Computed values

According to BLYP, monoclinic Al4N2PSb in Pm has a mean atomic volume of 17.1 A^3/atom. According to PBEsol+DMFT, monoclinic NiWO4 in P2/c (-3% biaxial strain in the (100) plane) (remark: not the ground state) has a maximum long-time d-shell magnetic moment in the paramagnetic phase of 1.839 μB and a largest instantaneous d-electron local moment of 1.888 μB. At the HSE06 level, CuAu-type InGaAs2 shows a computed energy gap of 0.67 eV. Experimentally, Ga0.5In0.5As (alloy, F-43m) has a band gap of 0.72 eV (polycrystal, 300 K, direct, n = 5e16 to 2.5e18 cm-3, photoconductivity). At the PBEsol level, monoclinic Y4Te3Se2S2 in C2 shows an average electron effective mass of 0.39 m₀. At the BLYP level, YInGaAlN4 in Pm (remark: doubtful: it includes the strain energy of another functional's geometry) shows an enthalpy of formation of -0.72 eV per atom. According to rSCAN, cubic PdCuSn2 in Fm-3m has an electronic density of states near the Fermi level (within about 0.2 eV) of 0.466 states/eV per atom and an average Fermi velocity of 9.602 10⁵ m/s. At the PBEsol level, Cr3VCN in Imm2 shows a Debye temperature ΘD from the average sound velocity of 703.9 K. At the MACE-MPA-0 (machine-learned potential) level, tetragonal CdSc2InN in P4/mmm shows a lowest zone-center optical phonon frequency (negative if imaginary) of 81.77 cm^-1.